{"compound": "low-cristobalite SiO₂(101) carrying 4.9 single (Q³) SiOH groups per 100 Å²", "system": "reaction O-H* + B(NMe2)3 → O-B(NMe2)2* + HNMe2 (first ligand exchange), 1.63 nm² surface cell", "method": "HSE06-D3(BJ)//r2SCAN+rVV10", "remark": "r2SCAN+rVV10 missed its lab check on barriers; a lower path may exist", "Ea (from the adsorbed state) [eV]": 0.61, "relative energy of the TS (separated reactants = 0) [eV]": -0.20, "transition-state energy relative to the adsorbed products [eV]": 0.49, "largest energy rise from any state to any later state along the reaction coordinate, including product desorption [eV]": 0.61}